First-principles data

With evGW0, we obtain for monoclinic La2Ti2O7 (single point on the r2SCAN geometry) a calculated energy band gap of 5.06 eV. As measured, it has a band gap of 3.8 eV (monoclinic perovskite).